Task: estimate the r²SCAN+rVV10 result for a single Mo adatom on a single pseudomorphic layer of Pd on W(110) (remark: functionals disagree on its spin; the added element's arrangement is assumed).
Answer: closest Pd separation at the energetically most favourable adsorption site 2.62 Å, h$_{ad}$ at the global-minimum site (zero at the clean surface's outermost atom) 1.96 Å, net Bader charge at the lowest-energy adsorption site 0.48 e and abs(m$_{s}$) of the adatom from Hirshfeld partitioning, lowest-energy adsorption site 3.94 μ_B

Q: What does r²SCAN+rVV10 give for an adsorbed Ru monomer on a pseudomorphic Pd double layer on Mo(110) (remark: probably depends on the cell's size; the added element's arrangement is assumed)?
A: The nearest-neighbor Pd distance at the saddle point of the minimum-barrier hop is 2.39 Å, the perpendicular height at the transition state for the most favourable hop, referenced to the clean surface's highest atom is 1.61 Å, the q$_{Bader}$(TS), lowest-barrier hop is 0.42 e and the adatom spin moment magnitude (Hirshfeld) at the lowest-barrier hopping saddle point is 3.00 μ_B.

Q: What does r²SCAN+rVV10 give for a single Ru adatom on one layer of pseudomorphic Pd on Ru(0001) (remark: the added element's arrangement is assumed)?
A: The closest Pd separation at the energetically most favourable adsorption site is 2.51 Å, the h$_{ad}$ at the global-minimum site (zero at the clean surface's outermost atom) is 1.93 Å, the net Bader charge at the lowest-energy adsorption site is 0.37 e, the abs(m$_{s}$) of the adatom from Hirshfeld partitioning, lowest-energy adsorption site is 3.08 μ_B and the energy in the hcp hollow less that in the fcc hollow is -0.056 eV.

Task: estimate the PBEsol result for a lone Au ad-atom on Pd(111).
Answer: nearest-neighbor Pd distance at the saddle point of the minimum-barrier hop 2.57 Å, perpendicular height at the transition state for the most favourable hop, referenced to the clean surface's highest atom 2.05 Å, q$_{Bader}$(TS), lowest-barrier hop -0.10 e and adatom spin moment magnitude (Hirshfeld) at the lowest-barrier hopping saddle point 0.00 μ_B